Crystal  Symmetry  System  Theory  Calculated Eg [eV]
B5N2P2As  Cm  -  rev-vdW-DF2  0.29
HfTaCd  P4/nmm  at the lattice parameters of HfTaAg  GAM  0.00
ordered Pd2In0.5Ga0.5Al2  C2/m  -  SOGGA  0.00
Cs2RbPF6  Fm-3m  -  HSE12s+SOC  5.25
TlInBr2Cl  P1  -  evGW0@PBEsol  2.53
Hf3GeO8  Immm  -  DD-r2SCANH  4.97
Li2YScSe2S2  P2/m  -  PBE0-1/3  3.68
KScTi2O6  Imm2  on the lattice of KScHf2O6  DD-r2SCANH  4.13
Mg3MoP4  Pmn2_1  +1% uniaxial strain parallel to [100]  hybrid DFT (HSE06)  1.21
IrPdHf2  Fm-3m  -  PBEsol+DMFT  0.00
SnCd3Se2Te2  R3m  -  DFT (r2SCAN)  0.00
ordered Hf0.8Zr0.2SSe  P3m1  -  HSE06+D3(BJ)  0.93
Sn6STe5  C2/m  at the lattice parameters of Pb6STe5  hybrid DFT (HSE06)  0.28
KAuC2  P4_2/mmc  -2.4% isotropic strain within the (001) plane  r2SCAN+rVV10  1.91
BeCd4S5  I-4  under 1 GPa  hybrid DFT (HSE06)  2.64
HgIn2SeTe3  P1  -  B1WC  1.27